compound, space group, system, theory, exothermicity of the H2 uptake reaction [eV per molecule], gravimetric H2 uptake in the first step [%]
B-site ordered inverse spinel nickel ferrite, P4_122, species: H2, r²SCAN+U, 0.70, 0.86